Calculated properties

Hf2Au [I4/mmm], (001) surface, 5.9 Å film by DFT-PBE -> average nearest-neighbor distance 2.926 angstrom, slab thickness between the outermost nuclei 3.629 angstrom, smallest interatomic separation 2.926 angstrom
Ga1 In1 S3(10-10) slab [R32, No. 155], 7.4 Å thick layer by DFT-PBE -> average nearest-neighbor distance 2.390 angstrom, slab thickness between the outermost nuclei 7.437 angstrom, smallest interatomic separation 2.285 angstrom
fluorite-type NiSi2(110) slab, 11.5 Å thick layer by DFT-PBE -> average nearest-neighbor distance 2.325 angstrom, slab thickness between the outermost nuclei 9.667 angstrom, smallest interatomic separation 2.281 angstrom
Mo1 Na1 O2(11-20) slab [R-3m, No. 166], 5.7 Å thick layer by DFT-PBEsol -> average nearest-neighbor distance 2.049 angstrom, slab thickness between the outermost nuclei 5.001 angstrom, smallest interatomic separation 1.950 angstrom
N1 Ti1(001) slab, 6.3 Å thick layer by DFT-PBEsol -> average nearest-neighbor distance 2.044 angstrom, slab thickness between the outermost nuclei 4.343 angstrom, smallest interatomic separation 1.978 angstrom
cubic TiC(001) slab, 12.9 Å thick layer by DFT-PBEsol -> average nearest-neighbor distance 2.109 angstrom, slab thickness between the outermost nuclei 10.81 angstrom, smallest interatomic separation 2.062 angstrom
α-SnS(010) slab [Pnma, No. 62], 4.0 Å thick layer by DFT-PBE -> average nearest-neighbor distance 2.567 angstrom, slab thickness between the outermost nuclei 1.855 angstrom, smallest interatomic separation 2.567 angstrom
Nb1 Si4 W1(100) slab [Cmmm, No. 65], 6.9 Å thick layer by DFT-r2SCAN -> average nearest-neighbor distance 2.563 angstrom, slab thickness between the outermost nuclei 4.736 angstrom, smallest interatomic separation 2.499 angstrom
Na3 Pb2(110) slab [C2/m, No. 12], 5.1 Å thick layer by DFT (LDA) -> average nearest-neighbor distance 3.155 angstrom, slab thickness between the outermost nuclei 3.789 angstrom, smallest interatomic separation 3.149 angstrom
Hf2 S1 Se4 Sn2 Te3, freestanding sheet by DFT-PBE -> average nearest-neighbor distance 2.711 angstrom, distance between the outermost atomic planes 3.427 angstrom, lattice parameter a 7.624 angstrom, unit-cell edge length b 13.95 angstrom, S–neighbour distance averaged over the 3 closest atoms 2.600 angstrom, Te–neighbour distance averaged over the 3 closest atoms 2.962 angstrom
Cu1 Ni1(11-20) slab [P-6m2, No. 187], 4.9 Å thick layer by DFT-PBEsol -> average nearest-neighbor distance 2.381 angstrom, slab thickness between the outermost nuclei 3.624 angstrom, smallest interatomic separation 2.354 angstrom
Cu3 In1 O2(0001) slab [R-3m, No. 166], 13.1 Å thick layer by DFT-PBE -> average nearest-neighbor distance 1.958 angstrom, slab thickness between the outermost nuclei 10.56 angstrom, smallest interatomic separation 1.840 angstrom
ordered GaSe0.5S0.5 [P-3m1, No. 164], freestanding sheet, 3 layers thick by PBE+D3(BJ) -> average nearest-neighbor distance 2.418 angstrom, distance between the outermost atomic planes 20.49 angstrom, average interlayer distance d 7.870 angstrom
B1 C1 Cu1 Ru1(010) slab [Amm2, No. 38], 5.3 Å thick layer by DFT-PBEsol -> average nearest-neighbor distance 1.863 angstrom, slab thickness between the outermost nuclei 3.579 angstrom, smallest interatomic separation 1.529 angstrom
rhombohedral Bi(11-20) slab, 11.5 Å thick layer by DFT-PBE -> average nearest-neighbor distance 3.003 angstrom, slab thickness between the outermost nuclei 8.802 angstrom, smallest interatomic separation 2.913 angstrom
Ge2 Rh1 Te6 V1 [R3, No. 146], freestanding sheet, 2 layers thick by PBE+D3(BJ) -> average nearest-neighbor distance 2.594 angstrom, distance between the outermost atomic planes 9.924 angstrom, average interlayer distance d 6.523 angstrom
Mo1 Se1 Te1 [P63mc, No. 186], freestanding sheet, 1-layer by r²SCAN+rVV10 -> average nearest-neighbor distance 2.601 angstrom, distance between the outermost atomic planes 3.460 angstrom, lattice parameter a 3.424 angstrom
Ca2Cl3Br [P-6m2], (11-20) surface, 11.8 Å film by DFT-PBEsol -> average nearest-neighbor distance 2.640 angstrom, slab thickness between the outermost nuclei 10.92 angstrom, smallest interatomic separation 2.546 angstrom
C1 Ge1 Si4(11-20) slab [P3m1, No. 156], 7.3 Å thick layer by DFT-PBEsol -> average nearest-neighbor distance 2.117 angstrom, slab thickness between the outermost nuclei 6.569 angstrom, smallest interatomic separation 1.805 angstrom
TaNbGa6 [C2/m], (010) surface, 9.6 Å film by DFT-PBE -> average nearest-neighbor distance 2.674 angstrom, slab thickness between the outermost nuclei 7.928 angstrom, smallest interatomic separation 2.606 angstrom
Au [Fm-3m], (311) surface, 13.8 Å film by DFT-PBE -> average nearest-neighbor distance 2.882 angstrom, slab thickness between the outermost nuclei 12.28 angstrom, smallest interatomic separation 2.837 angstrom
Ge1 Ni1 Ru1 Si1(010) slab [Pmn21, No. 31], 16.5 Å thick layer by DFT-r2SCAN -> average nearest-neighbor distance 2.357 angstrom, slab thickness between the outermost nuclei 15.52 angstrom, smallest interatomic separation 2.317 angstrom
beta-Sn3N4(0001) slab, 8.7 Å thick layer by DFT-PBE -> average nearest-neighbor distance 2.031 angstrom, slab thickness between the outermost nuclei 7.704 angstrom, smallest interatomic separation 1.973 angstrom
orthorhombic NiGe(010) slab [Pnma, No. 62], 5.2 Å thick layer by DFT-r2SCAN -> average nearest-neighbor distance 2.304 angstrom, slab thickness between the outermost nuclei 3.325 angstrom, smallest interatomic separation 2.300 angstrom
Ir1 La1 Si3(100) slab [I4mm, No. 107], 8.5 Å thick layer by DFT-PBEsol -> average nearest-neighbor distance 2.511 angstrom, slab thickness between the outermost nuclei 6.439 angstrom, smallest interatomic separation 2.304 angstrom
Al2 Ca1 Si2(11-20) slab [P-3m1, No. 164], 6.2 Å thick layer by DFT-PBE -> average nearest-neighbor distance 2.590 angstrom, slab thickness between the outermost nuclei 4.545 angstrom, smallest interatomic separation 2.465 angstrom
Nb1 S2 [P63/mmc, No. 194], freestanding sheet, 2 layers thick by PBE+D3(BJ) -> average nearest-neighbor distance 2.468 angstrom, distance between the outermost atomic planes 8.945 angstrom, average interlayer distance d 5.803 angstrom
In2 Ni3 Sb2(010) slab [Cm, No. 8], 6.1 Å thick layer by DFT-PBE -> average nearest-neighbor distance 2.567 angstrom, slab thickness between the outermost nuclei 4.794 angstrom, smallest interatomic separation 2.500 angstrom
O3-type NaCrS2(11-20) slab [R-3m, No. 166], 7.1 Å thick layer by DFT-r2SCAN -> average nearest-neighbor distance 2.435 angstrom, slab thickness between the outermost nuclei 5.614 angstrom, smallest interatomic separation 2.280 angstrom
ordered Hf0.5Zr0.5S2 [C2/m, No. 12], freestanding sheet, 1-layer by PBE+D3(BJ) -> average nearest-neighbor distance 2.544 angstrom, distance between the outermost atomic planes 2.920 angstrom, lattice parameter a 3.628 angstrom, unit-cell edge length b 6.284 angstrom
BaSnF6 [R-3], (11-20) surface, 7.6 Å film by DFT-PBE -> average nearest-neighbor distance 2.087 angstrom, slab thickness between the outermost nuclei 6.615 angstrom, smallest interatomic separation 1.971 angstrom
S3 Se1 Te1 Zn5(100) slab [Imm2, No. 44], 6.0 Å thick layer by DFT-PBE -> average nearest-neighbor distance 2.362 angstrom, slab thickness between the outermost nuclei 4.717 angstrom, smallest interatomic separation 2.307 angstrom